Simulation summary

InSbSe$_2$ in No. 166, (11-20)-oriented surface, 10.4 Å thick by HSEsol → vacuum work function 4.2 eV
Ni$_7$Zr$_2$ in No. 12, (001)-oriented surface, 11.9 Å thick by GGA-PBEsol → vacuum work function 5.0 eV
CaGaPt$_2$Si in No. 129, (100)-oriented surface, 8.3 Å thick by GGA-PBEsol → vacuum work function 4.0 eV
Co$_3$Ni in No. 59, (100)-oriented surface, 11.9 Å thick by optB88-vdW → vacuum work function 4.9 eV
Ba$_2$InZn, thin (110)-oriented layer, ≈14 Å thick, Ba → Ca substitution at the outermost Ba sites by HSE → vacuum work function 3.2 eV
Si$_6$TaVW in No. 42, (010)-oriented surface, 15.8 Å thick by SCAN+rVV10 → vacuum work function 4.4 eV
Pt$_5$WZn$_4$ in No. 123, (101)-oriented surface, 11.0 Å thick by r²SCAN → vacuum work function 4.6 eV
Ag$_3$AlAu$_4$ in No. 123, (110)-oriented surface, 4.2 Å thick by optB88-vdW → vacuum work function 5.0 eV
Ni$_7$W$_6$ in No. 166, (10-11)-oriented surface, 12.1 Å thick by r²SCAN → vacuum work function 4.6 eV
RhRu$_4$ in No. 164, (10-11)-oriented surface, 9.3 Å thick by HISS → vacuum work function 4.6 eV
Fe$_7$Ga$_3$ in No. 12, (110)-oriented surface, 10.5 Å thick by GGA-PBEsol → vacuum work function 4.3 eV
AgLa$_2$Si$_3$ in No. 187, (11-20)-oriented surface, 4.2 Å thick by LDA → vacuum work function 3.7 eV
BaAuAgGe2 in I-4m2, (100) surface, 9.1 Å film by GGA-PBEsol → vacuum work function 3.8 eV
SbU in No. 225, (110)-oriented surface, 8.6 Å thick by rMS-RPBEl → vacuum work function 3.6 eV
Al$_3$V$_4$ in No. 139, (100)-oriented surface, 7.8 Å thick by r2SCAN+rVV10 → vacuum work function 3.6 eV
Fe$_2$Si in No. 189, (10-10)-oriented surface, 5.6 Å thick by GGA-PBEsol → vacuum work function 4.9 eV